Simulation summary

Formula & Space group & Theory & Result \\
\hline
CsNiIrF6 & Imma & r2SCAN+U & Ni spin moment magnitude (with SOC) 1.73 Bohr magnetons \\
CrPt$_{2}$Ta & No. 123 & r2SCAN & Ta spin moment magnitude (with SOC) 0.38 Bohr magnetons; Cr spin moment magnitude (with SOC) 2.63 Bohr magnetons; total m$_{s}$ (with SOC) 2.30 μB per formula unit \\
GdNaPo$_{2}$ & No. 166 & r2SCAN+rVV10 & Gd spin moment magnitude (with SOC) 7.01 Bohr magnetons \\
KFeNpN3 & P-1 & r2SCAN & Fe spin moment magnitude (with SOC) 2.45 Bohr magnetons; Np spin moment magnitude (with SOC) 1.55 Bohr magnetons \\
Ra3CoTa2O9 & P-3m1 & r2SCAN+U & Co spin moment magnitude (with SOC) 2.67 Bohr magnetons \\
K$_{2}$O$_{14}$Pu$_{3}$Se$_{2}$ & No. 2 & r2SCAN & Pu spin moment magnitude (with SOC) 1.54 Bohr magnetons; total m$_{s}$ (with SOC) 5.59 μB per formula unit \\
AmCrOS$_{2}$ & No. 12 & r2SCAN & Am spin moment magnitude (with SOC) 5.23 Bohr magnetons; total m$_{s}$ (with SOC) 8.84 μB per formula unit \\
Mg$_{2}$MoO$_{6}$Ta & No. 146 & r2SCAN+U & Mo spin moment magnitude (with SOC) 1.73 Bohr magnetons \\